[PBE] Al12AgAu3 (space group Im-3m, no. 229): calculated band gap = 0.00 eV
[PBEsol] GaAlO3(0001) surface (space group R-3, no. 148), 17.9 Å slab (remark: doubtful: it includes the strain energy of another functional's geometry): surface energy γ = 1.39 J m-2
[PBE+D3(BJ)] WMoS2Se2 (space group Pm, no. 6): a = 5.563 Å, lattice parameter b = 3.215 Å, unit-cell parameter c = 12.45 Å, volumetric mass density = 7.487 g cm⁻³, average distance from each atom to its closest neighbor = 2.443 Å, β (conventional cell) = 90.01 deg
[LDA] Ge5Si2C (space group P3m1, no. 156), neutral Si vacancy (next to 4 Ge), -0.5% biaxial strain in the (0001) plane of the ordered structure, 32-atom supercell, referenced to the pure elements: ΔEf = 1.56 eV